{"formula": "Ti2PtPdGa2", "sg": "P-6m2", "case": "mercury at the gallium position (next to 3 Pd, 2 Pt and 6 Ti), doped with 6.25% mercury", "xc": "HISS", "density of states within about 0.4 eV of the Fermi energy [states/eV per atom]": 0.425}
{"formula": "PtAgCu2", "sg": "I4/mmm", "case": "(1 0 0) face, 8.0 Å thick film", "xc": "WC", "remark": "doubtful", "density of states within about 0.2 eV of the Fermi energy [states/eV per atom]": 0.379}
{"formula": "LaCu2SnSb", "case": "(110) film, ~9 Å slab cut parallel to {100} of the tetragonal parent structure, with Au occupying the outermost Cu sites", "xc": "PBEsol", "average nearest-neighbour interatomic distance [Å]": 2.687, "vertical distance between the top and bottom atoms [Å]": 7.498, "nearest-neighbour separation between a substitutional atom and the host film [Å]": 2.717}
{"formula": "YAlO3", "sg": "Pnma", "case": "Pd substituting for Al, 1 in 8", "xc": "HSE06", "a-axis lattice constant [Å]": 5.428, "length of lattice vector b [Å]": 7.372, "c-axis lattice parameter [Å]": 5.193, "doped-site bond distance d_avg, averaged over the 6 nearest neighbours [Å]": 2.050, "volume change per atom [%]": 2.565}